Computed values

Formula & System & Functional & Remark & Arrhenius activation energy of desorption of the gaseous product (250 °C) [eV] & Log10 of the rate constant of desorption of the gaseous product in s⁻¹ (250 °C) \\
\hline
amorphous SiO$_{2}$ surface bearing 4.1 OH groups per nm² & reaction C6H4N3* + H* → benzotriazole at a full inhibitor layer of benzotriazole (bound by benzotriazole + OH* → C6H4N3* + H2O; 2.1 per nm²), slab cell with a surface area of 1.45 nm² & transition-state theory on HSE06-D3(BJ)//r²SCAN+rVV10 & r2SCAN+rVV10 missed its lab check on layers' densities and losses; one patch of a glass that a learned potential made; the slab has a lower form & 0.89 & 8.6 \\